1. amorphous InGaZnO4, O atom (of a hydroxyl; neighbours Zn at 2.08 Å (which has 4 O), Ga at 2.13 Å (5 O), In at 2.18 Å (5 O); H at 0.974 Å; 0.97 Å from the defect) at interstitial H (charge +1; as a hydroxyl; nearest metals Zn at 2.5 Å, Ga at 2.5 Å, In at 2.6 Å, In at 3.4 Å and In at 3.4 Å): DFT (r2SCAN) (remark: such values missed their lab check; a learned potential made the glass) ¹⁷O quadrupole coupling C_Q (eQV_zz/h) -5.82 MHz, electric field gradient asymmetry parameter 0.49